Calculated properties

Zr-Mn compound ZrMn2 (R-3m) / r²SCAN / weighted surface energy of the Wulff shape 1.894 J/m² / percentage area of the main crystallographic form in the equilibrium habit 33 % / flatness of the Wulff polyhedron 1 / particle elongation (Gibbs–Wulff construction) 1.06 / equilibrium morphology sphericity 0.96 / formation energy of a 5 nm nanoparticle 0.107 eV atom⁻¹